Task: estimate the optB88-vdW//rev-vdW-DF2 result for the reaction Rh(MeCp)(chd)* → Rh(MeCp)* + chd* on Rh(100) (chd: 1,3-cyclohexadiene) (remark: the same calculation in rev-vdW-DF2 missed its lab check; the path may rise further; only an estimate, as no saddle converged).
Answer: energy of the transition state relative to the gas-phase reactant -1.17 eV

Task: estimate the RPBE//rev-vdW-DF2 result for CH3CH2OH(ads) → CH2CH2OH(ads) + H(ads) on Ru(0001) with 1.3 nm⁻² of preadsorbed 2,4-dimethylpentadienyl (1.59 nm² cell, dmpd: 2,4-dimethylpentadienyl) (remark: any barrier to entering the layer is left out).
Answer: energy of the transition state relative to the gas-phase reactant 1.11 eV

Q: What does r2SCAN+rVV10//rev-vdW-DF2 give for H loss from SiH3N(CH3)2* to form SiH2N(CH3)2* and H* on the Si-terminated (111) facet of C54-type TiSi2 already bearing 8.8 Br adatoms per nm² (1.36 nm² cell) (remark: the same calculation in rev-vdW-DF2 missed its lab check on clean surfaces' barriers; the layer has a lower arrangement that the search missed; the surface itself rearranges; the search may have missed a lower arrangement of the layer; may include a further rebuilding of the surface; the layer is metastable)?
A: The energy of the transition state relative to the gas-phase reactant is 1.07 eV.

Task: estimate the r2SCAN+rVV10//rev-vdW-DF2 result for the reaction Mo(PhMe)2* → Mo(PhMe)* + PhMe* on Mo(110) precovered with 1.1 PhMe per nm² (1.75 nm² cell) (remark: the same calculation in rev-vdW-DF2 missed its lab check on clean surfaces' barriers; the barrier may be far too high, as the path may not begin at the reactant's lowest pose; the path may rise further; any barrier to entering the layer is left out; only an estimate, as no saddle converged).
Answer: energy of the transition state relative to the gas-phase reactant -0.80 eV

Q: What does rev-vdW-DF2 give for SiH3Cl* → SiH2Cl* + H* on Si/Ti-terminated Ti5Si3(0001) (remark: this method missed its lab check; the saddle has no imaginary mode on a rigid slab; the program warned about an electronic state; the barrier may be too low, as DFT didn't follow the whole path; it probably has a faster way to split)?
A: The energy of the transition state relative to the gas-phase reactant is -2.31 eV.

Q: What does RPBE//rev-vdW-DF2 give for the reaction CoCp(CO)2* → CoCp(CO)* + CO* on Co/Si-terminated CoSi(100) precovered with 5.1 I per nm² (1.56 nm² cell)?
A: The energy of the transition state relative to the gas-phase reactant is 2.54 eV and the energy of the transition state less that on the clean surface, both relative to the gas is 2.80 eV.

Task: estimate the RPBE//rev-vdW-DF2 result for the reaction RuCp2* → Ru(Cp)* + (Cp)* on Al/Ru-terminated RuAl(110) (remark: the path may rise further; only an estimate, as no saddle converged).
Answer: energy of the transition state relative to the gas-phase reactant 2.53 eV

Q: What does optB88-vdW//rev-vdW-DF2 give for the reaction Ir(MeCp)(cod)* → Ir(MeCp)* + cod* on Ir(211) precovered with 7.7 O per nm² (1.82 nm² cell, cod: 1,5-cyclooctadiene) (remark: the same calculation in rev-vdW-DF2 missed its lab check on clean surfaces' barriers; DFT didn't follow the whole path)?
A: The energy of the transition state relative to the gas-phase reactant is -1.56 eV.